* cubic MoWCo₄ in F4̄3m, cubic, manganese incorporated on the cobalt sublattice (MnCo), doped with 6.25% manganese: PBEsol (remark: doubtful) total spin moment m_s of the cell 8.162 μ_B
* cubic NiN₂O₆ in Pa3̄, cubic, neutral nickel vacancy (VNi), supercell of 36 atoms: LAK total spin moment m_s of the cell 4 μ_B, max. atomic spin moment m_s 1.474 μ_B
* ZrPtS2Se2, I substituting for S (next to 1 Pt and 2 Zr) in a sheet, 12.5% I: PBEsol total spin moment m_s of the cell 0.999 μ_B, max. atomic spin moment m_s 0.367 μ_B
* rhombohedral MgCdTe₂ in R3m, rhombohedral, vanadium incorporated on the cadmium sublattice, +0.75% biaxial strain in the (0001) plane (cubic {111}), 25% V substitution: LDA (VWN) total spin moment m_s of the cell 3 μ_B, max. atomic spin moment m_s 2.451 μ_B
* LiZnP in F-43m, neutral Li-on-Zn antisite, 24-atom cell: PBE (remark: doubtful) total spin moment m_s of the cell 0.000 μ_B, max. atomic spin moment m_s 0.000 μ_B
* trigonal ScAl₃N₄ in P3m1, trigonal, lead incorporated on the aluminum sublattice (PbAl) (site 1 of 3), substitution level 1/12: r2SCAN (remark: doubtful: the moment doesn't fit the electron count, so bands are partly filled on this k-mesh) total spin moment m_s of the cell 0.875 μ_B, max. atomic spin moment m_s 0.145 μ_B
* orthorhombic Mg₃ZnS₄ in Cmmm, orthorhombic, neutral zinc vacancy (VZn), supercell of 32 atoms: PBEsol (remark: doubtful: the moment doesn't fit the electron count, so bands are partly filled on this k-mesh) total spin moment m_s of the cell 0.806 μ_B, max. atomic spin moment m_s 0.080 μ_B
* monoclinic KFeSe₂ in C2/c, monoclinic, magnesium incorporated on the iron sublattice (MgFe), substitution level 1/8: PBE total spin moment m_s of the cell 4.058 μ_B, max. atomic spin moment m_s 2.994 μ_B
* WSe2, Nb substituting for W in a sheet, 14.3% Nb: HSE06 (remark: doubtful: the k-mesh, or the interpolation on it, may be too coarse) total spin moment m_s of the cell 1 μ_B, max. atomic spin moment m_s 0.250 μ_B
* NaCl-type barium sulfide, nitrogen incorporated on the sulfur sublattice (NS), doped with 6.25% nitrogen: PBEsol total spin moment m_s of the cell 1 μ_B, max. atomic spin moment m_s 0.960 μ_B
* TiHf2O6 in C222, Ag substituting for Hf, 25% Ag: PBEsol total spin moment m_s of the cell 1 μ_B, max. atomic spin moment m_s 0.206 μ_B
* pyrite-type CdSe2 in Pa-3, I substituting for Se, 1 in 16: PW91 total spin moment m_s of the cell 1 μ_B, max. atomic spin moment m_s 0.262 μ_B